Relaxed structures from a DFT study of B on Si's site next to Cl on C's site in SiC (P63mc); 4H polytype, on the Si site with 4 C at 1.88 to 1.89 Å and the C site with 4 Si at 1.88 to 1.90 Å

They can include metastable forms, forms that only their symmetry keeps from distorting, and reference structures, such as a clean host or a free molecule. Many lattices were held, and may come from another functional. Learned potentials proposed many of the starting structures, and made any amorphous part.

A supercell with the defect (1 B, 79 C, 1 Cl and 79 Si atoms, charge +2), relaxed in r2SCAN:
160
Lattice="-6.1558 10.6622 0 7.6948 -2.6655 -10.0772 -12.3116 -5.3311 0" pbc="T T T"
Si -0.022 -5.316 -10.064
Si 1.521 -2.613 -10.071
Si 4.635 -2.626 -10.074
Si -6.186 -0.035 -10.074
Si -3.037 0.035 -10.058
Si 0.018 0.009 -10.065
Si 3.09 0.003 -10.075
Si 1.553 2.647 -10.066
Si -7.752 2.655 -10.073
Si -0.008 5.278 -10.055
Si 3.066 5.32 -10.073
Si -4.909 2.511 -9.964
Si -3.087 5.662 -9.965
B -1.132 2.435 -9.904
C -1.493 2.641 -8.31
C -6.152 -5.33 -8.193
C -3.077 -5.331 -8.192
C -7.692 -2.666 -8.192
C -4.613 -2.66 -8.193
C -1.536 -2.665 -8.191
C 1.541 -2.665 -8.185
C 4.621 -2.665 -8.188
C -9.233 -0.002 -8.186
C -6.159 -0.001 -8.189
C -3.071 -0.003 -8.187
C 0.012 -0.009 -8.18
C 3.083 -0.002 -8.188
C -10.774 2.662 -8.191
C -7.7 2.663 -8.187
C -4.621 2.663 -8.172
C 1.555 2.659 -8.181
C -6.159 5.334 -8.189
C -3.075 5.336 -8.173
C 0.008 5.331 -8.184
Si -4.617 -6.223 -7.57
Si -6.154 -3.551 -7.573
Si -3.075 -3.551 -7.569
Si -0.003 -3.548 -7.551
Si -7.7 -0.895 -7.555
Si -4.615 -0.884 -7.567
Si -1.53 -0.894 -7.552
Si 4.618 -0.884 -7.564
Si -9.242 1.773 -7.551
Si -3.034 1.768 -7.594
Si 0.023 1.765 -7.553
Si 3.088 1.774 -7.553
Si -7.7 4.441 -7.561
Si -1.507 4.413 -7.591
Si 1.547 4.436 -7.552
Si 0.005 7.108 -7.551
Si 1.546 -0.887 -7.548
Si -6.184 1.76 -7.525
Si -4.634 4.454 -7.549
Si -3.073 7.137 -7.525
C -7.705 -6.226 -5.672
C -9.231 -3.556 -5.659
C -6.158 -3.55 -5.674
C -3.078 -3.551 -5.672
C -10.771 -0.89 -5.662
C -7.696 -0.887 -5.66
C -4.618 -0.871 -5.675
C -1.539 -0.895 -5.658
C 1.539 -0.891 -5.658
C -12.308 1.779 -5.656
C -9.234 1.779 -5.656
C -3.066 1.786 -5.692
C 0 1.775 -5.664
C -10.773 4.441 -5.672
C -7.686 4.439 -5.67
C -4.618 4.444 -5.667
C -1.538 4.432 -5.69
C -6.157 7.107 -5.657
C -3.077 7.108 -5.651
C -6.159 1.78 -5.65
Si -6.173 -5.339 -5.093
Si -4.618 -2.642 -5.095
Si -3.071 0.009 -5.053
Si -9.219 5.324 -5.088
Si -7.699 -2.663 -5.044
Si -1.538 -2.671 -5.031
Si -9.236 0 -5.037
Si -6.16 0.003 -5.039
Si 0 -0.003 -5.038
Si 3.073 -0.001 -5.041
Si -13.847 2.664 -5.036
Si -10.767 2.667 -5.03
Si -7.7 2.669 -5.028
Si -4.607 2.666 -5.046
Si -1.533 2.666 -5.044
Si 1.54 2.665 -5.04
Si -6.156 5.333 -5.032
Si -3.072 5.324 -5.045
Si 0.002 5.327 -5.046
Si -4.62 7.998 -5.031
C -9.238 -5.335 -3.151
C -10.774 -2.668 -3.151
C -4.621 -2.642 -3.178
C -12.311 0.003 -3.154
C -6.158 0.007 -3.15
C -3.078 0.003 -3.159
C -4.611 2.664 -3.158
C -1.536 2.666 -3.156
C -12.332 5.326 -3.177
C -9.228 5.33 -3.181
C -3.078 5.328 -3.157
C -7.697 -2.663 -3.145
C -9.235 0.003 -3.148
C -0.003 -0.008 -3.15
C -13.852 2.668 -3.148
C -10.761 2.68 -3.125
C -7.698 2.677 -3.139
C -6.163 5.327 -3.141
C -7.7 7.978 -3.126
C -4.62 7.992 -3.147
Si -10.778 6.225 -2.879
Si -10.781 -4.444 -2.524
Si -7.716 -4.438 -2.537
Si -12.31 -1.774 -2.524
Si -9.243 -1.772 -2.521
Si -6.17 -1.76 -2.536
Si -3.066 -1.766 -2.534
Si -13.852 0.883 -2.526
Si -10.771 0.893 -2.517
Si -7.701 0.898 -2.522
Si -4.614 0.893 -2.525
Si -1.535 0.892 -2.527
Si -15.396 3.55 -2.521
Si -12.314 3.543 -2.529
Si -6.146 3.55 -2.516
Si -9.22 3.576 -2.481
Si -3.073 3.553 -2.523
Si -7.702 6.196 -2.481
Si -4.618 6.215 -2.521
Si -6.158 8.878 -2.513
C -10.794 -4.446 -0.628
C -12.304 -1.764 -0.628
C -9.238 -1.772 -0.626
C -6.179 -1.747 -0.63
C -13.854 0.879 -0.63
C -10.762 0.921 -0.624
C -7.708 0.907 -0.627
C -4.614 0.89 -0.626
C -1.532 0.897 -0.63
C -15.4 3.549 -0.624
C -12.32 3.542 -0.625
C -6.138 3.544 -0.622
C -3.071 3.552 -0.628
C -9.189 3.675 -0.558
C -7.771 6.122 -0.557
C -13.888 6.226 -0.629
Cl -10.76 6.213 -0.628
C -4.621 6.215 -0.626
C -9.223 8.898 -0.628
C -6.177 8.858 -0.621
Si -13.842 -2.654 -0.005
Si -10.781 -2.664 -0.003
Si -12.303 0.013 -0.004
Si -9.239 0.009 0.001
Si -3.082 5.323 -0.002
Si -6.171 10.646 0.001
